DFT results

With r2SCAN meta-GGA, we obtain for iridium (Fm-3m) (pulled along [100] under a steady isostatic pressure of 8 GPa, otherwise free to deform, stress and strain zeroed after pressurization) (remark: past the first instability in r2SCAN) a transverse strain (along [010], at 12.5% tensile strain) of -2.9 %, a transverse strain (along [010], at 15% tensile strain) of -3.4 %, a transverse strain (along [010], at 17.5% tensile strain) of -3.9 %, a transverse strain (along [010], at 20% tensile strain) of -4.4 %, a transverse strain (along [010], at 22.5% tensile strain) of -4.9 % and a transverse strain (along [010], at 25% tensile strain) of -5.3 %. With r2SCAN meta-GGA, we obtain for aluminium (Fm-3m) (tensile axis [111], superimposed isotropic tension held at 2 GPa, remaining stresses relaxed, with the hydrostatically expanded crystal as the stress and strain reference) a transverse strain (perpendicular to the load and to [1-10], at 1% tensile strain) of -0.3 %, a transverse strain (perpendicular to the load and to [1-10], at 2.5% tensile strain) of -0.6 %, a transverse strain (perpendicular to the load and to [1-10], at 5% tensile strain) of -1.2 %, a transverse strain (perpendicular to the load and to [1-10], at 7.5% tensile strain) of -1.6 %, a transverse strain (perpendicular to the load and to [1-10], at 10% tensile strain) of -2.0 % and a transverse strain (perpendicular to the load and to [1-10], at 12.5% tensile strain) of -2.3 %. Calculations on Pd<sub>2</sub>Al<sub>3</sub> (P-3m1) (D513 structure, in tension along [0001], other stresses relaxed) with r2SCAN meta-GGA yield a transverse strain (along [2-1-10], at 1% tensile strain) of -0.2 %, a transverse strain (along [2-1-10], at 2.5% tensile strain) of -0.6 %, a transverse strain (along [2-1-10], at 5% tensile strain) of -1.3 %, a transverse strain (along [2-1-10], at 7.5% tensile strain) of -1.9 %, a transverse strain (along [2-1-10], at 10% tensile strain) of -2.6 % and a transverse strain (along [2-1-10], at 12.5% tensile strain) of -3.3 %. Calculations on an ordered substitutional alloy with Al occupying 1/8 of the Ga sites in gallium monoarsenide (F-43m) (neutral Ga<sub>7</sub>AlAs<sub>8</sub> supercell, space group F-43m, uniaxial tension along [111], all other stress components relaxed) with r2SCAN meta-GGA yield a transverse strain (perpendicular to the load and to [1-10], at 1% tensile strain) of -0.2 %, a transverse strain (perpendicular to the load and to [1-10], at 2.5% tensile strain) of -0.4 %, a transverse strain (perpendicular to the load and to [1-10], at 5% tensile strain) of -0.8 %, a transverse strain (perpendicular to the load and to [1-10], at 7.5% tensile strain) of -1.0 %, a transverse strain (perpendicular to the load and to [1-10], at 10% tensile strain) of -1.2 % and a transverse strain (perpendicular to the load and to [1-10], at 12.5% tensile strain) of -1.4 %. With r2SCAN meta-GGA, we obtain for wolfram (Im-3m) (compressive loading in the [110] direction, uniaxial stress state) a transverse strain (perpendicular to the load and to [001], at 0.8% compressive strain) of 0.3 %, a transverse strain (perpendicular to the load and to [001], at 2% compressive strain) of 0.7 %, a transverse strain (perpendicular to the load and to [001], at 4% compressive strain) of 1.4 %, a transverse strain (perpendicular to the load and to [001], at 6% compressive strain) of 2.0 %, a transverse strain (perpendicular to the load and to [001], at 8% compressive strain) of 2.7 % and a transverse strain (perpendicular to the load and to [001], at 10% compressive strain) of 3.3 %. Calculations on an ordered substitutional alloy with Ge occupying 1/2 of the Si sites in elemental silicon (Fd-3m) (neutral SiGe supercell, space group F-43m, uniaxial tension along [111], all other stress components relaxed) with r2SCAN meta-GGA yield a transverse strain (along [1-10], at 15% tensile strain) of -1.2 %, a transverse strain (along [1-10], at 17.5% tensile strain) of -1.3 %, a transverse strain (along [1-10], at 20% tensile strain) of -1.4 % and a transverse strain (along [1-10], at 22.5% tensile strain) of -1.5 %. Calculations on Al3Sc (Pm-3m) (L12 structure, in tension along [100], other stresses relaxed) with r2SCAN meta-GGA yield a transverse strain (along [010], at 1% tensile strain) of -0.2 %, a transverse strain (along [010], at 2.5% tensile strain) of -0.4 %, a transverse strain (along [010], at 5% tensile strain) of -0.7 %, a transverse strain (along [010], at 7.5% tensile strain) of -1.0 %, a transverse strain (along [010], at 10% tensile strain) of -1.3 % and a transverse strain (along [010], at 12.5% tensile strain) of -1.7 %. Calculations on titanium(III) nitride (Fm-3m) (tensile axis [111], superimposed isotropic tension held at 2 GPa, remaining stresses relaxed, with the hydrostatically expanded crystal as the stress and strain reference) with r2SCAN meta-GGA yield a transverse strain (perpendicular to the load and to [1-10], at 1% tensile strain) of -0.2 %, a transverse strain (perpendicular to the load and to [1-10], at 2.5% tensile strain) of -0.6 %, a transverse strain (perpendicular to the load and to [1-10], at 5% tensile strain) of -1.1 %, a transverse strain (perpendicular to the load and to [1-10], at 7.5% tensile strain) of -1.5 %, a transverse strain (perpendicular to the load and to [1-10], at 10% tensile strain) of -1.9 % and a transverse strain (perpendicular to the load and to [1-10], at 12.5% tensile strain) of -2.3 %. With r2SCAN meta-GGA, we obtain for lithium metaniobate (R3c) (structure type LiNbO<sub>3</sub>, compressive load ∥ [0001], other σ<sub>ij</sub> = 0) a transverse strain (along [2-1-10], at 0.8% compressive strain) of 0.2 %, a transverse strain (along [2-1-10], at 2% compressive strain) of 0.5 %, a transverse strain (along [2-1-10], at 4% compressive strain) of 1.1 %, a transverse strain (along [2-1-10], at 6% compressive strain) of 1.6 %, a transverse strain (along [2-1-10], at 8% compressive strain) of 2.3 % and a transverse strain (along [2-1-10], at 10% compressive strain) of 2.9 %. Calculations on ruthenium monoaluminide (Pm-3m) ([211] tensile deformation with full transverse and shear relaxation) with r2SCAN meta-GGA (remark: run without spin, though a magnetic state lies lower at the highest stress; past the first instability in r2SCAN) yield a transverse strain (perpendicular to the load and to [01-1], at 15% tensile strain) of -2.2 %, a transverse strain (perpendicular to the load and to [01-1], at 17.5% tensile strain) of -2.4 %, a transverse strain (perpendicular to the load and to [01-1], at 20% tensile strain) of -2.6 %, a transverse strain (perpendicular to the load and to [01-1], at 22.5% tensile strain) of -2.7 %, a transverse strain (perpendicular to the load and to [01-1], at 25% tensile strain) of -2.7 % and a transverse strain (perpendicular to the load and to [01-1], at 27.5% tensile strain) of -2.6 %. With r2SCAN+rVV10, we obtain for MoS2 (P63/mmc) (2H polytype, in tension along [2-1-10], other stresses relaxed) a transverse strain (perpendicular to the load and to [0001], at 1% tensile strain) of -0.3 %, a transverse strain (perpendicular to the load and to [0001], at 2.5% tensile strain) of -0.7 %, a transverse strain (perpendicular to the load and to [0001], at 5% tensile strain) of -1.4 %, a transverse strain (perpendicular to the load and to [0001], at 7.5% tensile strain) of -2.1 %, a transverse strain (perpendicular to the load and to [0001], at 10% tensile strain) of -3.0 % and a transverse strain (perpendicular to the load and to [0001], at 12.5% tensile strain) of -4.0 %. With r2SCAN meta-GGA, we obtain for NiAl (Pm-3m) (in compression along [110], other stresses relaxed) a transverse strain (perpendicular to the load and to [001], at 12% compressive strain) of -2.7 % and a transverse strain (perpendicular to the load and to [001], at 14% compressive strain) of -2.8 %.